Computed values

r²SCAN predicts that Au$_2$Co$_2$Zr$_5$ in Cmce has a bare Drude plasma energy of 2.06 eV, an unscreened plasma energy (minimum over polarisation directions) of 1.71 eV, a lowest plasmon energy ħω_pl of 14.87 eV, a plasmonic figure of merit −ε′/ε″ at 633 nm of 0.01, an α$_s$ (opaque sample) of 40 % and a visible light transmission (VLT) through a 10 nm film of 20 %.
r²SCAN predicts that Zn$_5$CuPt$_6$ in Immm has a bare Drude plasma energy of 6.63 eV, an unscreened plasma energy (minimum over polarisation directions) of 5.94 eV, a plasmonic figure of merit −ε′/ε″ at 633 nm of 0.33, an α$_s$ (opaque sample) of 34 %, a visible light transmission (VLT) through a 10 nm film of 28 % and a hyperbolic spectral bandwidth Δ(ħω) of 0.00 eV.
r²SCAN gives InNb$_2$Ta in P4/mmm a bare Drude plasma energy of 3.77 eV, an unscreened plasma energy (minimum over polarisation directions) of 2.88 eV, a lowest plasmon energy ħω_pl of 19.52 eV, an α$_s$ (opaque sample) of 42 %, a visible light transmission (VLT) through a 10 nm film of 17 % and a hyperbolic spectral bandwidth Δ(ħω) of 0.00 eV.
r²SCAN predicts that Cu$_2$MgSr$_2$ in Immm has a bare Drude plasma energy of 4.34 eV, an unscreened plasma energy (minimum over polarisation directions) of 3.33 eV, a lowest plasmon energy ħω_pl of 8.56 eV, a plasmonic figure of merit −ε′/ε″ at 633 nm of 1.2, an α$_s$ (opaque sample) of 30 % and a visible light transmission (VLT) through a 10 nm film of 45 %.
r²SCAN gives TiSc$_3$P$_4$ in Cmmm a bare Drude plasma energy of 3.91 eV, an unscreened plasma energy (minimum over polarisation directions) of 3.75 eV, a lowest plasmon energy ħω_pl of 18.19 eV, an α$_s$ (opaque sample) of 56 %, a visible light transmission (VLT) through a 10 nm film of 30 % and a hyperbolic spectral bandwidth Δ(ħω) of 0.00 eV.
r²SCAN predicts that Cr2PdC in R3m has a bare Drude plasma energy of 3.60 eV, an unscreened plasma energy (minimum over polarisation directions) of 3.07 eV, a lowest plasmon energy ħω_pl of 11.27 eV, a plasmonic figure of merit −ε′/ε″ at 633 nm of 0.10, an α$_s$ (opaque sample) of 41 % and a visible light transmission (VLT) through a 10 nm film of 23 %.
r²SCAN gives GaPt$_2$Y$_2$ in Immm a bare Drude plasma energy of 4.37 eV, an unscreened plasma energy (minimum over polarisation directions) of 2.52 eV, a lowest plasmon energy ħω_pl of 12.80 eV, a plasmonic figure of merit −ε′/ε″ at 633 nm of 0.21, an α$_s$ (opaque sample) of 42 % and a visible light transmission (VLT) through a 10 nm film of 35 %.
r²SCAN gives Ru$_4$TaZr$_3$ in Pmmm a bare Drude plasma energy of 4.56 eV, an unscreened plasma energy (minimum over polarisation directions) of 4.00 eV, a lowest plasmon energy ħω_pl of 12.52 eV, an α$_s$ (opaque sample) of 44 %, a visible light transmission (VLT) through a 10 nm film of 20 % and a hyperbolic spectral bandwidth Δ(ħω) of 0.00 eV.
r²SCAN gives Ga$_3$Cu$_2$La in P6/mmm a bare Drude plasma energy of 5.18 eV, an unscreened plasma energy (minimum over polarisation directions) of 5.00 eV, a lowest plasmon energy ħω_pl of 13.79 eV, a plasmonic figure of merit −ε′/ε″ at 633 nm of 0.40, an α$_s$ (opaque sample) of 38 % and a visible light transmission (VLT) through a 10 nm film of 22 %.
r²SCAN predicts that Ga$_4$Zn$_3$PdSr$_2$ in P$\bar{4}$m2 has a bare Drude plasma energy of 5.45 eV, an unscreened plasma energy (minimum over polarisation directions) of 4.02 eV, a lowest plasmon energy ħω_pl of 12.25 eV, a plasmonic figure of merit −ε′/ε″ at 633 nm of 0.95, an α$_s$ (opaque sample) of 32 % and a visible light transmission (VLT) through a 10 nm film of 34 %.
r²SCAN gives Al$_2$Ti$_4$CO in P$\bar{3}$m1 a bare Drude plasma energy of 2.81 eV, an unscreened plasma energy (minimum over polarisation directions) of 1.42 eV, a lowest plasmon energy ħω_pl of 16.11 eV, an α$_s$ (opaque sample) of 46 %, a visible light transmission (VLT) through a 10 nm film of 25 % and a hyperbolic spectral bandwidth Δ(ħω) of 0.00 eV.
r²SCAN predicts that InZn$_2$Pd$_5$ in Pbam has a bare Drude plasma energy of 4.60 eV, an unscreened plasma energy (minimum over polarisation directions) of 4.30 eV, a plasmonic figure of merit −ε′/ε″ at 633 nm of 0.68, an α$_s$ (opaque sample) of 34 %, a visible light transmission (VLT) through a 10 nm film of 26 % and a hyperbolic spectral bandwidth Δ(ħω) of 0.00 eV.